{"formula": "Ge2 N4 Si1", "sg": "Pm", "case": "+2% [010] uniaxial strain, lateral dimensions fixed", "xc": "HSE06@PBE", "calculated direct band gap [eV]": 4.554}
{"formula": "Al2 Ga1 In1 N4", "sg": "Cm", "case": "under biaxial strain of -2% in the (001) plane", "xc": "SevenNet-0 (machine-learned potential)", "volume [A^3/atom]": 12}